Simulation summary

Formula  Space group  System  Theory  Remark  Result  experiment
ordered InSe₀.₇₅S₀.₂₅  Cm, no. 8  -  MACE-MPA-0+D3(BJ) (machine-learned potential)  -  arithmetic mean of the Voigt and Reuss shear moduli 15.80 GPa; Hill Young's modulus E_H 39.88 GPa; Poisson's ratio from the Hill-averaged bulk and shear moduli 0.262  -
antiferrodistortive SrTiO₃  -  -  r²SCAN+D3(BJ)-ATM  -  ΔE_f -3.50 eV per atom  SrTiO3 (Pm-3m): formation enthalpy = -1680.7 kJ/mol (298 K)
SrCa₅  C2/m, no. 12  -  DFT (r2SCAN)  -  unit-cell parameter a 6.927 Å; length of lattice vector b 11.98 Å; cell parameter along the c axis 6.923 Å; ρ 1.765 g/cc; average nearest-neighbor distance ⟨d_NN⟩ 3.959 Å; mean Sr–neighbor distance (12 nearest neighbors) 4.006 Å  -
rutile-type SiO₂  -  (100) surface, thickness t = 10.6 Å  DFT-PBEsol  -  ionisation energy 8.56 eV  SiO2 (amorphous): ionisation energy = 9.4 eV
HfZrS₂Se₂  Cm, no. 8  two-dimensional (2D) nanosheet, 2-layer-thick film  DFT (LDA)  doubtful  conduction band minimum below the vacuum level 5.51 eV  -
ordered Mg₀.₈Zn₀.₂O  R3̄m, no. 166  neutral missing oxygen atom (site 2 of 3), relative to the pure elements, supercell of 40 atoms  SevenNet-0+D3(BJ) (machine-learned potential)  -  E_form 7.78 eV  -
Y₂Sc₂InN₅  C2/m, no. 12  (100) surface, thickness t = 9.6 Å  r²SCAN+SOC  doubtful: it includes the strain energy of another functional's geometry  surface energy γ 2.90 J/m^2  -
alpha-NaAlO2  R-3m  (11-20) surface, 4.3 Å film  DFT-PBEsol  -  ionisation energy 4.72 eV  -
GeBi₂Te₄  -  two-dimensional (2D) nanosheet, biaxially strained in-plane by +1%  RPBE  -  conduction band minimum below the vacuum level 4.16 eV  -
CrB-type ZrSi  -  (110) surface, thickness t = 10.5 Å  PET-OMAD-S (machine-learned potential)  -  surface energy γ 2.37 J/m^2  -
ordered Sn₀.₅Si₀.₅O₂  Cmmm, no. 65  -  DFT-PBEsol  -  K_0 243 GPa  -
α-Pt₂Si  -  (101) surface, thickness t = 9.8 Å  DFT-PBEsol  -  work function Φ 5.04 eV  Pt2Si (I4/mmm): work function = 5.6 eV